crystal; case; functional; remark; result
amorphous Si2N2O functionalized with NH2 at 1.7/nm², OH at 3.4/nm² and NH at 3.4/nm²; "reaction C3H9OSi* + H* → C3H10OSi at a full inhibitor layer of (dimethylamino)trimethylsilane (bound by SiMe3(NMe2) + H* → SiC3H9* + C2H7N; 2.5 per nm²), 1.18 nm² supercell"; transition-state theory on rev-vdW-DF2//r2SCAN+rVV10; "r2SCAN+rVV10 missed its lab check on layers' densities and losses; an upper limit; from a constrained structure, not a true saddle; its edge-sharing tetrahedra may be unusually reactive; one patch of a glass that a learned potential made; the loss may only thin the layer; the slab has a lower form; with estimated vibrations"; "log10(r_net / s⁻¹) per site at 150 °C, competing reactions neglected -27.0; log10(r_net / s⁻¹) per site at 250 °C, competing reactions neglected -19.3; log10(r_net / s⁻¹) per site at 350 °C, competing reactions neglected -14.0; log10(r_net / s⁻¹) per site at 450 °C, competing reactions neglected -10.2"
bare Cu(111); "reaction Hf(NEtMe)4 → C12H31HfN4* + H* (by C-H scission; Hf(NEtMe)4 = tetrakis(ethylmethylamido)hafnium) at a full inhibitor layer of pyridine (bound by pyridine → C5H4N* + ½ H2; 4.7 per nm²), less one molecule per cell,, 1.48 nm² cell, gas at 10 Pa"; transition-state theory on rev-vdW-DF2//r2SCAN+rVV10; "not checked against measurements; assumes that the H is carried off; with estimated vibrations"; "log10(r_net / s⁻¹) per site at 150 °C, competing reactions neglected -15.8; log10(r_net / s⁻¹) per site at 250 °C, competing reactions neglected -13.6; log10(r_net / s⁻¹) per site at 350 °C, competing reactions neglected -12.1"
amorphous HfO2 with 6.7 OH per nm²; reaction O-H* + HfCp(OMe)3 → O-Hf(C5H5)(OMe)2* + MeOH (HfCp(OMe)3 = (cyclopentadienyl)trimethoxohafnium), 1.19 nm² cell, gas at 10 Pa; transition-state theory on rev-vdW-DF2//r2SCAN+rVV10; "this method missed its lab check on sticking probabilities; includes a surface proton's move; one patch of a glass that a learned potential made"; "log10(r_net / s⁻¹) per site at 150 °C, competing reactions neglected 4.1; log10(r_net / s⁻¹) per site at 250 °C, competing reactions neglected 4.1; log10(r_net / s⁻¹) per site at 350 °C, competing reactions neglected 4.0; log10(r_net / s⁻¹) per site at 450 °C, competing reactions neglected 3.1"
(2×1)-reconstructed Si0.5Ge0.5(100) with each dimer atom capped by one H; reaction Ge2H6 → GeH2(GeH3)* + H* (opening one of the surface's Si-Ge bonds), 1.22 nm² slab cell, gas phase at 10 Pa; transition-state theory on r2SCAN+rVV10; "this method missed its lab check on sticking probabilities; one random arrangement of the alloy; with estimated vibrations"; "log10(r_net / s⁻¹) per site at 150 °C, competing reactions neglected -19.3; log10(r_net / s⁻¹) per site at 250 °C, competing reactions neglected -15.5; log10(r_net / s⁻¹) per site at 350 °C, competing reactions neglected -12.8; log10(r_net / s⁻¹) per site at 450 °C, competing reactions neglected -10.8"
clean W(110); "reaction Mo(CO)6 → Mo(CO)5* + CO* at a full inhibitor layer of bis(dimethylamino)dimethylsilane (bound by SiMe2(NMe2)2 → SiC4H12N* + C2H6N*; 1.3 per nm²), 1.48 nm² slab cell, gas phase at 10 Pa"; transition-state theory on optB88-vdW//r2SCAN+rVV10; "not checked against measurements; from a constrained structure, not a true saddle; other bonds change too; the inhibitors move aside, over an unknown barrier; the rate leaves out the wait in a deeper state, so may be far too fast; the top may be a constrained point on the way into the layer; with estimated vibrations"; "log10(r_net / s⁻¹) per site at 150 °C, competing reactions neglected -2.5; log10(r_net / s⁻¹) per site at 250 °C, competing reactions neglected -2.5; log10(r_net / s⁻¹) per site at 350 °C, competing reactions neglected -2.4"
OH-terminated amorphous SiO2 (4.1 OH nm⁻²); "reaction O-H* + MoF6 → O-MoF5* + HF at a full inhibitor layer of bis(dimethylamino)dimethylsilane (bound by SiMe2(NMe2)2 + H* → SiC4H12N* + C2H7N; 2.1 per nm²), less one molecule per cell,, 1.45 nm² slab cell, gas phase at 10 Pa"; transition-state theory on HSE06-D3(BJ)//r2SCAN+rVV10; "not checked against measurements; its electronic state is in doubt; one patch of a glass that a learned potential made; the reference layer relaxed to a lower form; the slab has a lower form; with estimated vibrations"; "log10(r_net / s⁻¹) per site at 250 °C, competing reactions neglected -7.0; log10(r_net / s⁻¹) per site at 400 °C, competing reactions neglected -5.3; log10(r_net / s⁻¹) per site at 550 °C, competing reactions neglected -4.2"
clean Mo(110); "reaction Hf(NMe2)4 → Hf(NMe2)3* + NMe2* (Hf(NMe2)4 = tetrakis(dimethylamido)hafnium) at a full inhibitor layer of butanethiol (bound by BuSH → C4H9S* + ½ H2; 5.9 per nm²), less one molecule per cell,, 1.54 nm² slab cell, gas phase at 10 Pa"; transition-state theory on r2SCAN+rVV10; "not checked against measurements; a surface atom is drawn up, over an unknown barrier; from a constrained structure, not a true saddle; the final products' energy is unknown; with estimated vibrations"; "log10(r_net / s⁻¹) per site at 150 °C, competing reactions neglected -73.9; log10(r_net / s⁻¹) per site at 250 °C, competing reactions neglected -61.0; log10(r_net / s⁻¹) per site at 350 °C, competing reactions neglected -52.2"
silicon (100)-(2×1) surface in which every dimer carries one NH2 group and one hydrogen atom (NH2 always on the same side of the row); reaction Si-H* + SiMe3(NMe2) → Si-SiMe3* + HNMe2 (SiMe3(NMe2) = (dimethylamino)trimethylsilane), 1.18 nm² slab cell, gas phase at 10 Pa; transition-state theory on rev-vdW-DF2//r2SCAN+rVV10; "this method missed its lab check on sticking probabilities; a higher saddle may lie on the way; the saddle covers only part of the step; with estimated vibrations"; "log10(r_net / s⁻¹) per site at 150 °C, competing reactions neglected -15.4; log10(r_net / s⁻¹) per site at 250 °C, competing reactions neglected -13.1; log10(r_net / s⁻¹) per site at 350 °C, competing reactions neglected -11.5; log10(r_net / s⁻¹) per site at 450 °C, competing reactions neglected -10.4"
a-Si3N4 with 4.3 NH2/nm² and 4.3 NH/nm²; "reaction Ru(tmm)(CO)3 → Ru(tmm)(CO)2* + CO (Ru(tmm)(CO)3 = tricarbonyl(trimethylenemethane)ruthenium) at a full inhibitor layer of acetic acid (bound by AcOH + NH2* → C2H3O2* + NH3; 4.3 per nm²), less one molecule per cell,, 1.16 nm² slab cell, gas phase at 10 Pa"; transition-state theory on rev-vdW-DF2//r2SCAN+rVV10; "not checked against measurements; its edge-sharing tetrahedra may be unusually reactive; one patch of a glass that a learned potential made; the slab has a lower form; with estimated vibrations"; "log10(r_net / s⁻¹) per site at 150 °C, competing reactions neglected -15.1; log10(r_net / s⁻¹) per site at 250 °C, competing reactions neglected -12.3; log10(r_net / s⁻¹) per site at 350 °C, competing reactions neglected -10.3"
OH-terminated amorphous TiO2 (4.1 OH nm⁻²); "reaction O-H* + Ru(tmm)(CO)3 → O-Ru(CO)3(tmm·H)* (Ru(tmm)(CO)3 = tricarbonyl(trimethylenemethane)ruthenium) at a full inhibitor layer of butylphosphonic acid (bound by BuPO3H2 + OH* → PC4H10O3* + H2O; 3.4 per nm²), less one molecule per cell,, 1.46 nm² slab cell, gas phase at 10 Pa"; transition-state theory on rev-vdW-DF2//r2SCAN+rVV10; "not checked against measurements; a higher saddle may lie on the way; a lower path may exist; from a constrained structure, not a true saddle; one patch of a glass that a learned potential made; the product can fall back, so it assumes a further step that takes 1 s; the reference layer relaxed to a lower form; with estimated vibrations"; "log10(r_net / s⁻¹) per site at 150 °C, competing reactions neglected -29.9; log10(r_net / s⁻¹) per site at 250 °C, competing reactions neglected -26.9; log10(r_net / s⁻¹) per site at 350 °C, competing reactions neglected -24.8"
hydroxylated monoclinic ZrO2(-111) with 4.5 bridging OH nm⁻²; "reaction O-H* + Zr(NMe2)4 → O-Zr(NMe2)3* + HNMe2 (Zr(NMe2)4 = tetrakis(dimethylamido)zirconium) at a full inhibitor layer of bis(dimethylamino)dimethylsilane (bound by SiMe2(NMe2)2 + H* → SiC4H12N* + C2H7N; 2.3 per nm²), less one molecule per cell,, 1.33 nm² slab cell, gas phase at 10 Pa"; transition-state theory on rev-vdW-DF2//r2SCAN+rVV10; "not checked against measurements; with estimated vibrations"; "log10(r_net / s⁻¹) per site at 150 °C, competing reactions neglected 3.8; log10(r_net / s⁻¹) per site at 250 °C, competing reactions neglected 1.6; log10(r_net / s⁻¹) per site at 350 °C, competing reactions neglected 0.1"
OH-terminated amorphous Al2O3 (7.2 OH nm⁻²); "reaction [C5H7O2]* + Mo(PhEt)2 → [C5H7O2]Mo(PhEt)* + PhEt (Mo(PhEt)2 = bis(ethylbenzene)molybdenum) at a full inhibitor layer of acetylacetone (enol) (bound by Hacac + OH* → C5H7O2* + H2O; 3.6 per nm²), less one molecule per cell,, 1.11 nm² slab cell, gas phase at 10 Pa"; transition-state theory on rev-vdW-DF2//r2SCAN+rVV10; "not checked against measurements; a lower path may exist; crowded by its periodic images; from a constrained structure, not a true saddle; one patch of a glass that a learned potential made; the slab has a lower form; with estimated vibrations"; "log10(r_net / s⁻¹) per site at 150 °C, competing reactions neglected -31.3; log10(r_net / s⁻¹) per site at 250 °C, competing reactions neglected -25.8; log10(r_net / s⁻¹) per site at 350 °C, competing reactions neglected -22.0"
clean Ru(0001); "reaction Ru(EtCp)2 → C14H17Ru* + H* (by C-H scission; Ru(EtCp)2 = bis(ethylcyclopentadienyl)ruthenium) at a full inhibitor layer of HCOOH (bound by HCOOH → CHO2* + ½ H2; 7.6 per nm²), less one molecule per cell,, 1.57 nm² slab cell, gas phase at 10 Pa"; transition-state theory on r2SCAN+rVV10; "not checked against measurements; an unconfirmed saddle; assumes that the H is carried off; with estimated vibrations"; "log10(r_net / s⁻¹) per site at 150 °C, competing reactions neglected -5.7; log10(r_net / s⁻¹) per site at 250 °C, competing reactions neglected -4.9; log10(r_net / s⁻¹) per site at 350 °C, competing reactions neglected -4.4"
clean (100)-oriented TiN surface; "reaction Ru(PhEt)(Et-chd) → Ru(PhEt)* + Et-chd* (Ru(PhEt)(Et-chd) = (1-ethyl-1,4-cyclohexadiene)(ethylbenzene)ruthenium) at a full inhibitor layer of butylphosphonic acid (bound by BuPO3H2 → PC4H10O3* + ½ H2; 5.6 per nm²), 1.78 nm² slab cell, gas phase at 10 Pa"; transition-state theory on optB88-vdW//r2SCAN+rVV10; "not checked against measurements; a structure isn't fully relaxed; a surface atom is drawn up, over an unknown barrier; from a constrained structure, not a true saddle; its electronic state is in doubt; the final products' energy is unknown; with estimated vibrations"; "log10(r_net / s⁻¹) per site at 150 °C, competing reactions neglected -124.0; log10(r_net / s⁻¹) per site at 250 °C, competing reactions neglected -100.6; log10(r_net / s⁻¹) per site at 350 °C, competing reactions neglected -84.6"
OH-terminated amorphous Ta2O5 (4.7 OH nm⁻²); "reaction [C2H3O2]* + Ru(tmm)(CO)3 → [C2H3O2]Ru(tmm)(CO)2* + CO (Ru(tmm)(CO)3 = tricarbonyl(trimethylenemethane)ruthenium) at a full inhibitor layer of acetic acid (bound by AcOH + OH* → C2H3O2* + H2O; 3.9 per nm²), 1.27 nm² slab cell, gas phase at 10 Pa"; transition-state theory on rev-vdW-DF2//r2SCAN+rVV10; "not checked against measurements; from a constrained structure, not a true saddle; one patch of a glass that a learned potential made; the slab has a lower form; with estimated vibrations"; "log10(r_net / s⁻¹) per site at 150 °C, competing reactions neglected -15.5; log10(r_net / s⁻¹) per site at 250 °C, competing reactions neglected -12.7; log10(r_net / s⁻¹) per site at 350 °C, competing reactions neglected -10.7"
model native oxide of Cu: Cu2O(100), bridging OH coverage 5.6 per nm²; reaction O-H* + AlMe2(OiPr) → O-AlMe(OiPr)* + CH4 (AlMe2(OiPr) = isopropoxodimethylaluminium), 1.43 nm² slab cell, gas phase at 10 Pa; transition-state theory on HSE06-D3(BJ)//r2SCAN+rVV10; "r2SCAN+rVV10 missed its lab check on sticking probabilities; includes a rearrangement of the surface; with estimated vibrations"; "log10(r_net / s⁻¹) per site at 150 °C, competing reactions neglected 4.4; log10(r_net / s⁻¹) per site at 250 °C, competing reactions neglected 4.3; log10(r_net / s⁻¹) per site at 350 °C, competing reactions neglected 4.3; log10(r_net / s⁻¹) per site at 450 °C, competing reactions neglected 4.3"